DFT results

- In2Al3As5 (space group I-4m2), +0.75% shear strain between [100] and [001]: DFT (PBEsol) energy relative to the unstrained cell 0.190 meV/atom, shear stress 0.328 GPa
- MnFe₂Ni₃ (space group P2/m), -2.25% equibiaxial strain in (001), other strain components zero: DFT (PBEsol) density of states within about 0.2 eV of the Fermi level 1.029 states/eV per atom, spin polarisation near the Fermi level 27.69 %, largest spin moment on one atom 2.341 μB, mean in-plane stress, positive in tension -11.92 GPa
- NiMn3Te4 (space group C2/m): DFT-LDA net moment 0.37 μB/atom
- AgNiSn (space group I4/mmm): PET-OMat-S (machine-learned potential) (remark: without LO-TO splitting) top optical phonon 205 cm-1
- W₂Mo₂Se₇Te (space group P3m1), under biaxial strain of -3% in the (0001) plane: PBE+D3(BJ) mean electron mass 0.42 m_e
- half-Heusler CePdBi: DFT (PBE) volume 27.0 Å³/atom
- TaNb₅Mo₆Al₄ (space group C2), under biaxial strain of +2.4% in the (001) plane: SevenNet-l3i5 (machine-learned potential) volume 17.0 Å³/atom
- Ba₂TaSnO₆ (space group P4/mmm): MACE-MPA-0 (machine-learned potential) lowest optical phonon at the zone centre (negative if imaginary) -57.60 cm⁻¹
- Sb (antimony) (space group Pm3̄m), at 4.5 gigapascals: rSCAN density of states within about 0.2 eV of the Fermi level 0.442 states/eV per atom, mean Fermi velocity 16.48 10⁵ m/s
- K₄CdP₂ (space group R3̄m), +0.8% axial strain in the [112̄0] direction: r2SCAN meta-GGA energy relative to the unstrained cell 0.190 meV/atom, uniaxial stress, positive in tension 0.210 GPa
- RbCa₄AsO₃ (space group P6̄m2), -0.8% axial strain in the [0001] direction: DFT (PBE) lowest optical phonon at the zone centre (negative if imaginary) -28.91 cm⁻¹, mean electronic relative permittivity 4.343, long-wavelength refractive index (mean over directions) 2.084
- Ti₄Pt₃NiSi₈ (space group Pm): PET-OMat-S (machine-learned potential) volume 15.4 Å³/atom